Computed values

BaSr2Au3In9 intermetallic in Fmm2; DFT-PBEsol; formation energy per atom -0.49 eV per atom
Cu5Zn2Al in I4/mmm; DFT (LDA) (remark: doubtful: it includes the strain energy of another functional's geometry); formation energy per atom -0.15 eV per atom
rock-salt GaP in Fm-3m, (001) surface, 5.1 Å film; rSCAN; density of electronic states g(E) within roughly 0.2 eV on either side of the Fermi level 0.557 states/eV per atom
Y3NiIn2Ga3 intermetallic in P31m, Cd-for-Ga substitution (CdGa), sublattice concentration 1/9; r²SCAN+SOC (remark: doubtful: it includes the strain energy of another functional's geometry); energy of substitution 0.37 eV
Sn3Ge3Se5Te in P3m1; AM05; calculated HOMO-LUMO gap 0.189 eV
lithium niobium oxide (Li5NbO5) in C2/c, neutral O monovacancy (VO) (site 2 of 3), 44-site supercell; DFT-HSE06; calculated maximum bandgap in the neighbourhood of the Fermi energy 3.129 eV; calculated HOMO-LUMO gap 2.229 eV
PdAu2Sn4 in C2/m, (010) surface, 8.3 Å film; DFT-HSE06 (remark: doubtful: it includes the strain energy of another functional's geometry); E_surf 0.80 J/m²
SnSi3C (11-20) in R3m, film 5.5 angstroms in thickness; DFT-PBEsol; workfunction 4.49 eV
Zr2AuAl2 intermetallic in P4/mbm, Pt-for-Au substitution (PtAu), sublattice concentration 1/8; DFT-r2SCAN; unit-cell parameter a 6.580 angstrom; unit-cell edge length c 4.323 angstrom; average bond length at the dopant site (4 nearest neighbors) 2.503 angstrom; atomic volume change ΔΩ/Ω0 -0.364 %
scandium bismuth telluride (Sc3BiTe2) in Immm, (001) slab, film 18.6 angstroms in thickness; HSE12s; workfunction 3.10 eV
LaY4 intermetallic in R-3m; DFT-r2SCAN; calculated energy gap 0.00 eV
rhodium palladium selenide (Rh5PdSe8) in I-4m2, neutral Se on the Rh site (SeRh) (6-fold site), 28-atom cell, μi = μi(pure element); PET-OMAD-S (machine-learned potential); formation energy 1.31 eV